Compound  Case  Method  Remark  Density of states at the Fermi level in cation plane 1 [per eV per cation]  Density of states at the Fermi level in cation plane 2 [per eV per cation]  Density of states at the Fermi level in cation plane 3 [per eV per cation]  Density of states at the Fermi level in cation plane 4 [per eV per cation]  Density of states at the Fermi level in cation plane 5 [per eV per cation]  Density of states at the Fermi level in cation plane 6 [per eV per cation]
(001)-oriented LaNiO3/P4mm-KNbO3/LaNiO3 heterostructure with NiO2-terminated electrodes under short-circuit boundary conditions  17 cation planes thick, ending in KO, cubic perovskite LaNiO3 strained to fit the film, abrupt single-domain model, planes counted from the interface that the polarization points away from  r²SCAN+rVV10  not checked against measurements  0.013  0.014  0.0081  0.0028  0.0037  0.00083
(001)-oriented SrIrO3/P4mm-PbTiO3/SrIrO3 heterostructure with SrO-terminated electrodes under short-circuit boundary conditions  17 cation planes thick, ending in TiO2, cubic perovskite SrIrO3 strained to fit the film, abrupt single-domain model, planes counted from the interface that the polarization points away from  r²SCAN+rVV10  not checked against measurements  0.0024  0.0013  0.00013  2e-05  3.7e-06  3e-07